wurtzite gallium nitride in P6$_3$mc, Fe substitutional on Ga (Fe$_\text{Ga}$), charge 0, spin 5/2, about C3v symmetry, nucleus: N with 3 Ga at 1.95 Å and 1 Fe at 1.97 Å, 1.97 Å from the atom with the most spin / r2SCAN on HSE06 geometries (remark: in a test radical the isotropic part was over 25% off the all-electron value) / isotropic ¹⁴N hfcc 6.35 MHz / axial part b of the ¹⁴N hyperfine interaction (A∥ = a$_{iso}$ + 2b) 1.00 MHz
β-silicon nitride, P–C complex (P$_\text{Si}$–C$_\text{N}$), charge +1, spin 1/2, on the N site with 3 Si at a mean 1.73 Å, about Cs symmetry, nucleus: N with 3 Si at 1.73 Å, 2.88 Å from the atom with the most spin, mean of 2 alike / r2SCAN on HSE06 geometries (remark: in a test radical the isotropic part was over 25% off the all-electron value) / isotropic ¹⁴N hfcc 1.41 MHz / axial part b of the ¹⁴N hyperfine interaction (A∥ = a$_{iso}$ + 2b) 0.86 MHz
α-quartz silica, N–N complex (N$_\text{O}$–N$_\text{O}$), charge -1, spin 1/2, about C1 symmetry, nucleus: N with 2 Si at 1.63 to 1.64 Å, part of the defect, 2.68 Å from the atom with the most spin / HSE (remark: HSE06, which gave the structure, may spread the hole too far) / isotropic ¹⁴N hfcc 7.50 MHz / axial part b of the ¹⁴N hyperfine interaction (A∥ = a$_{iso}$ + 2b) 18.1 MHz / e²Qq/h (¹⁴N) -2.48 MHz / EFG asymmetry parameter η 0.86 / integrated spin magnetization in the atom's Voronoi volume 0.361 electrons / spin-up minus spin-down s occupation in the atom's PAW sphere 0.008 electrons
Si$_2$N$_2$O (disilicon dinitride oxide) in Cmc2$_1$, Fe substitutional on Si (Fe$_\text{Si}$), charge -2, spin 2, about C1 symmetry, nucleus: N with 2 Si at 1.64 Å and 1 Fe at 1.98 Å, 1.98 Å from the atom with the most spin, mean of 2 alike / r2SCAN on HSE06 geometries (remark: in a test radical the isotropic part was over 25% off the all-electron value) / isotropic ¹⁴N hfcc 3.68 MHz / axial part b of the ¹⁴N hyperfine interaction (A∥ = a$_{iso}$ + 2b) 0.60 MHz
h-boron nitride in P6$_3$/mmc, O substitutional on N (O$_\text{N}$), at the measured lattice, charge 0, spin 1/2, about Cs symmetry, nucleus: N with 3 B at 1.44 Å, 3.16 Å from the atom with the most spin / r2SCAN on HSE06 geometries (remark: in a test radical the isotropic part was over 25% off the all-electron value) / isotropic ¹⁴N hfcc 11.9 MHz / axial part b of the ¹⁴N hyperfine interaction (A∥ = a$_{iso}$ + 2b) 1.66 MHz
wurtzite aluminum nitride, Al vacancy (V$_\text{Al}$), charge 0, spin 3/2, about C3v symmetry, nucleus: N with 4 Al at 1.88 to 1.91 Å, 5.04 Å from the atom with the most spin, mean of 3 alike / DD-PBE0 on HSE06 geometries / isotropic ¹⁴N hfcc 0.73 MHz / axial part b of the ¹⁴N hyperfine interaction (A∥ = a$_{iso}$ + 2b) 0.51 MHz / e²Qq/h (¹⁴N) 0.09 MHz / integrated spin magnetization in the atom's Voronoi volume 0.025 electrons
baddeleyite-type hafnium oxide, N–Al complex (N$_\text{O}$–Al$_\text{Hf}$), charge -1, spin 1/2, on the O site with 3 Hf at a mean 2.08 Å, about C1 symmetry, nucleus: N with 1 Al at 1.99 Å and 2 Hf at 2.17 to 2.20 Å, part of the defect and with the most spin / r2SCAN on HSE06 geometries (remark: this charge is never the stable one; in a test radical the isotropic part was over 25% off the all-electron value) / isotropic ¹⁴N hfcc 45.5 MHz / axial part b of the ¹⁴N hyperfine interaction (A∥ = a$_{iso}$ + 2b) 37.6 MHz
4H-silicon carbide, vacancy–N complex (V$_\text{Si}$–N$_\text{C}$), 4H polytype, charge -2, spin 1/2, on the hexagonal site of C and the quasi-cubic site of Si, about C1 symmetry, nucleus: N with 3 Si at 1.76 to 1.77 Å, part of the defect, 3.49 Å from the atom with the most spin / r2SCAN on HSE06 geometries (remark: in a test radical the isotropic part was over 25% off the all-electron value) / isotropic ¹⁴N hfcc 0.31 MHz / axial part b of the ¹⁴N hyperfine interaction (A∥ = a$_{iso}$ + 2b) 0.43 MHz
bixbyite indium oxide in Ia$\bar{3}$, H–N complex (H$_\text{i}$–N$_\text{O}$), charge +1, spin 1/2, about C1 symmetry, nucleus: N with 4 In at 2.15 to 2.55 Å, part of the defect and with the most spin / PBEsol on HSE06 geometries (remark: this charge is never the stable one) / isotropic ¹⁴N hfcc 21.1 MHz / axial part b of the ¹⁴N hyperfine interaction (A∥ = a$_{iso}$ + 2b) 32.2 MHz / e²Qq/h (¹⁴N) 4.12 MHz / integrated spin magnetization in the atom's Voronoi volume 0.735 electrons